Task: estimate the transition-state theory on RPBE//r2SCAN+rVV10 result for the reaction N2H4 → NHNH2* + H* (dissociative adsorption) on (110)-oriented Mo surface carrying 50% of a monolayer of O in threefold hollows with 2×1 ordering (1.12 nm² slab cell) (remark: r2SCAN+rVV10 missed its lab check on barriers).
Answer: log10 of the rate constant of crossing the barrier in s⁻¹ (from the adsorbed state, 100 °C) 6.2, log10 of the rate constant of crossing the barrier in s⁻¹ (from the adsorbed state, 200 °C) 7.6, log10 of the rate constant of crossing the barrier in s⁻¹ (from the adsorbed state, 300 °C) 8.6 and log10 of the rate constant of crossing the barrier in s⁻¹ (from the adsorbed state, 400 °C) 9.2

Task: estimate the LAK on r2SCAN geometries result for an O atom (bonded to 2 In and 2 Zn; 2.90 Å from the defect) at an O vacancy (charge 0; the missing O was bonded to 1 In, 1 Ga and 2 Zn; nearest metals Zn at 1.6 Å, Zn at 1.7 Å, In at 2.1 Å, Ga at 2.9 Å and Ga at 3.7 Å) in a-InGaZnO (In:Ga:Zn = 1:1:2) (remark: such values missed their lab check; a learned potential made the glass; includes a lasting rearrangement of the glass).
Answer: quadrupole coupling C_Q of ¹⁷O 2.39 MHz

Q: What does CCSD(T)//ωB97X-D3(BJ) give for gaseous WCl3(OH) (name: trichloro(hydroxo)tungsten) (remark: not checked against measurements)?
A: The vertical ionization energy is 8.02 eV, the adiabatic ionization energy is 7.68 eV, the vertical electron affinity is 1.12 eV, the adiabatic electron affinity is 2.14 eV and the anion vertical detachment energy is 2.97 eV.

Task: estimate the B3LYP-D4/C-PCM result for the aqueous cleavage of the Si-O bond of Si(OH)F2-OH by OH⁻ (3 further explicit waters, etchant at 1 mol/L, associative path) (remark: this method missed its lab check).
Answer: Gibbs energy rise at 25 °C (between the two points that set ωB97M-V's barrier) 64.4 kJ/mol

Q: What does ωB97M-V//r2SCAN+rVV10 give for VO(OiPr)3 adsorbed on α-cristobalite SiO2(101) with 4.9 single silanols per nm² (not dissociated, surface concentration 0.61E14 cm-2) (remark: the same calculation in r2SCAN+rVV10 missed its lab check)?
A: The adsorption energy (negative if bound) is -1.40 eV.

Q: What does transition-state theory with Eckart tunneling on PW6B95-D3(BJ)//ωB97X-D3(BJ) give for the gas-phase oxidative addition PtCl2(CO)2 + SiH4 → PtH(SiH3)Cl2(CO)2 (remark: the same calculation in ωB97M-V missed its lab check on rates; may be far slower at low pressure)?
A: The log10 of the rate constant in cm³ molecule⁻¹ s⁻¹ (100 °C, high-pressure limit) is -25.5, the log10 of the rate constant in cm³ molecule⁻¹ s⁻¹ (200 °C, high-pressure limit) is -22.7, the log10 of the rate constant in cm³ molecule⁻¹ s⁻¹ (300 °C, high-pressure limit) is -20.9 and the log10 of the rate constant in cm³ molecule⁻¹ s⁻¹ (400 °C, high-pressure limit) is -19.6.

Q: What does B2GP-PLYP-D3(BJ)//ωB97X-D3(BJ) give for the gas-phase dissociative electron attachment e⁻ + FeOCl → FeO⁻ + Cl (remark: not checked against measurements; a ground state's spin is unsure)?
A: The thermochemical threshold energy at 0 K is 2.77 eV.

Q: What does PBE0-D3(BJ) give for the gas-phase reaction Mo(NEt2)6 + NH3 → Mo(NH2)(NEt2)5 + HNEt2 (remark: a species has a lower, rearranged form)?
A: The magnitude of the transition state's imaginary frequency is 1022 cm-1, the N-H distance in the transition state (breaking bond) is 1.177 Å, the Mo-N distance in the transition state (breaking bond) is 2.488 Å, the N-H distance in the transition state (forming bond) is 1.364 Å and the Mo-N distance in the transition state (forming bond) is 2.259 Å.

Task: estimate the r2SCAN-D4//ωB97X-D3(BJ) result for gaseous RuCl2(CO) (name: carbonyldichlororuthenium) (remark: not checked against measurements; a ground state's spin is unsure).
Answer: adiabatic ionization energy 9.07 eV

Task: estimate the optB88-vdW on rev-vdW-DF2 geometries result for an ordered monolayer of the phosphonic acid C7H9O3P (R-PO(OH)2 → RPO3H* + H*, R = benzyl, H* on a surface anion) on bare wurtzite ZnO(10-10) (2.39 molecules per nm², 2 per cell) (remark: this kind of calculation missed its lab check; such changes were mostly too negative; protons moved, so the layer isn't quite the equation's product).
Answer: change in work function on coating (the step in the vacuum level, with no band bending) -0.62 eV

Q: What does rev-vdW-DF2//r2SCAN+rVV10 give for the reaction HF(g) → HF(surface, split or whole) on HF-covered Si(100), 6.8 molecules/nm² adsorbed on the clean p(2×2) buckled-dimer reconstruction (lateral cell area of 1.18 nm²) (remark: r2SCAN+rVV10 missed its lab check on metals; a rebuilt layer, which a real surface needn't reach)?
A: The mean reaction energy (from zero up to this coverage) is -2.16 eV and the mean reaction energy (from 5.1 per nm² up to this coverage) is -1.37 eV.

Task: estimate the ωB97M-V//ωB97X-D3(BJ) result for the gas-phase dissociative ionization e⁻ + Ga(NHMe)3 → Ga(NHMe)2⁺ + NHMe + 2 e⁻ (remark: not checked against measurements).
Answer: thermochemical threshold energy at 0 K 9.81 eV

Task: estimate the r2SCAN with HSE06 band edges result for chromium on the gallium site in 3C-GaP (remark: such peaks were too low in GaN; this method missed its lab check on levels).
Answer: emission peak if radiative (hole capture at charge -1) 1.07 eV

Task: estimate the r²SCAN result for Co-Si divacancy in CoSi2 (Fm-3m) (remark: not checked against measurements).
Answer: binding energy (positive if they attract) (Si vacancy and Co vacancy) 0.18 eV

Q: What does RPBE on r2SCAN+rVV10 geometries give for (111)-oriented polar orthorhombic Hf0.5Zr0.5O2 (space group Pca2_1) between short-circuited (0001)-oriented ruthenium electrodes (6 cation planes thick, ordered alloy, hcp Ru strained to fit the film, abrupt single-domain model, polarization counted from cubic fluorite, with 1/2 O removed and 1/2 N added for each outermost cation at its top interface, at the top electrode) (remark: the same calculation in r2SCAN+rVV10 missed its lab check; includes any change in the interface's bonding)?
A: The change in the electron barrier on polarization switching (pointing away from the electrode minus toward it) is 0.03 eV.

Task: estimate the r2SCAN + defect scattering theory result for Cu on Si's site in MoSi2 (I4/mmm) (remark: not checked against measurements; only the initial slope, as a whole at.% may add far less; may not be converged with the cell's size).
Answer: residual resistivity in the dilute limit (averaged over directions) 110 μΩ cm per at.%, residual resistivity in the dilute limit (along a) 122 μΩ cm per at.% and residual resistivity in the dilute limit (along c) 85.4 μΩ cm per at.%

Q: What does r²SCAN give for Y substituting for Al near the a-Al2O3/a-In3GaZn2O8 interface (0.5 Å into the amorphous In3GaZn2O8 from interface 1, at a site bonded to 5 O, Fermi level at the VBM of amorphous In3GaZn2O8, against hcp Y and fcc Al) (remark: one site in one model; not checked against measurements)?
A: The formation energy (charge 0) is -0.59 eV.

Task: estimate the r2SCAN+rVV10 result for a C atom (in C3H9AlNO; bonded to H, O and 2 C) of the adsorbed product of the step N-AlMe(OiPr)* + NH3 → N-Al(NH2)(OiPr)* + CH4 (earlier: AlMe2(OiPr) monomer binds at N-H and loses Me as CH4) on β-Si3N4 (0001) facet functionalized with NH2 at 6.0/nm² and NH at 6.0/nm² (coverage 0.67 × 10¹⁴ cm⁻²) (remark: the product may have lower forms).
Answer: bond length C-H 1.10 Å, bond length C-O 1.43 Å, shortest bond length C-C 1.52 Å, longest bond length C-C 1.53 Å and height above the adsorbate-free surface's top heavy atom 2.1 Å

Q: What does r2SCAN+rVV10//rev-vdW-DF2 give for CH3CHC(O)CHCHCHCH* on Ir(111) (remark: the same calculation in rev-vdW-DF2 missed its lab check)?
A: The formation energy (against CH4(g), H2O(g) and H2(g)) is 5.84 eV.

Task: estimate the B2GP-PLYP-D3(BJ)//ωB97X-D3(BJ) result for the gas-phase ion-pair formation e⁻ + Htriaz → (CH3)2CHNHNNC(CH3)2⁺ + H⁻ + e⁻ (parent molecule: 1,3-diisopropyltriazene) (remark: not checked against measurements).
Answer: thermochemical threshold energy at 0 K 8.69 eV

Task: estimate the r2SCAN+rVV10 result for F on Se's site beside a vacancy of Se in the same plane in free-standing monolayer 2H-WSe2 (remark: the same atoms are lower as another defect; not checked against measurements).
Answer: formation energy when neutral (from F2 gas and solid Se) 2.16 eV

Q: What does transition-state theory on r2SCAN+rVV10 give for the reaction aniline → NHPh* + H* (by N-H scission) on clean W(110) (surface cell area 1.13 nm², p = 10 Pa) (remark: this method missed its lab check on sticking probabilities; assumes that the H is carried off)?
A: The log10 of the net rate per site in s⁻¹, ignoring competing reactions (150 °C) is 4.2, the log10 of the net rate per site in s⁻¹, ignoring competing reactions (250 °C) is 4.4, the log10 of the net rate per site in s⁻¹, ignoring competing reactions (350 °C) is 4.3 and the log10 of the net rate per site in s⁻¹, ignoring competing reactions (450 °C) is 4.3.

Q: What does HSE06 on r2SCAN geometries give for an In atom (bonded to 5 O at 2.03 to 2.21 Å) in a-InGaZnO (In:Ga:Zn = 4:2:3) (undefected host, quenched structure no. 5) (remark: such values missed their lab check, which had only other elements; a learned potential made the glass)?
A: The quadrupole coupling C_Q of ¹¹⁵In is -229 MHz.

Task: estimate the ωB97M-V//ωB97X-D3(BJ) result for gaseous In(hmds) (name: (bis(trimethylsilyl)amido)indium).
Answer: In 5p share of the extra electron's orbital in the relaxed anion 95 % and root-mean-square radius of the extra electron's orbital in the relaxed anion 2.8 Å